Within r2SCAN, GdYSc2O6 in Pmn21 is found to have a bulk modulus K of 178 GPa.